Pb3MgLi2 in P4/mmm, No. 123 | r2SCAN | transparency bandwidth above the lowest plasmon energy 0.00 eV | width of the energy window where the principal components of Re ε differ in sign 0.00 eV | C* (CIE L*C*h) 8 | L* 97 | a* (+ red, − green) -2 | b* color value (+ yellow, − blue) 8
Pb5Ca2Sb in P4/mmm, No. 123 | r2SCAN | density 8.72 g/cm^3 | E_hull (compound itself excluded from the hull) 74 meV/atom | cohesive energy E_c 3.01 eV/atom | N(E_F) 0.41 per eV per atom
Ti2O3F2·4H2O in C2/m | r2SCAN+rVV10 | volume per atom 8 Å^3/atom
InPb2LiSe4 in P2/m, No. 10 | r2SCAN+rVV10 | magnetization M 0.0 μB per atom
Ba2KH2I3 in I4/mmm, No. 139 | HSE06 | calculated minimum direct band gap 3.98 eV
olivine-type LuNaGeO4 | r2SCAN | high-frequency relative permittivity 3.13 | frequency of the lowest-lying optic mode at the zone centre 62 1/cm | ω_max(Γ) with LO–TO splitting 861 1/cm
CsB2C4 in P-6m2, No. 187 | r2SCAN | magnetization M 0.0 μB per atom
Fe6TiSi in P4/mmm, No. 123 | r2SCAN | volume per atom 12 Å^3/atom